{"compound": "ZrPdLi", "space_group": "Fmm2, no. 42", "method": "GGA-PBEsol", "density of states within about 0.4 eV of the Fermi level [states/eV per atom]": 0.730, "highest zone-centre vibration of the computed cell [cm⁻¹]": 465.0}
{"compound": "ordered PdNi2Zn0.5Cd2.5", "space_group": "I4/mmm, no. 139", "system": "pressure: 1.5 GPa", "method": "GGA-PBEsol", "density of states within about 0.4 eV of the Fermi level [states/eV per atom]": 0.409}
{"compound": "Ta2VC3", "space_group": "P4/mmm, no. 123", "method": "GGA-PBEsol", "density of states within about 0.4 eV of the Fermi level [states/eV per atom]": 0.437, "shear modulus (Hill average) [GPa]": 223.2, "Young's modulus (Hill average) [GPa]": 546.6, "elastic constant C11 [GPa]": 622.8, "elastic constant C12 [GPa]": 250.3, "elastic constant C13 [GPa]": 130.0}
{"compound": "A15 Nb3Si", "method": "r²SCAN", "density of states within about 0.4 eV of the Fermi level [states/eV per atom]": 1.044}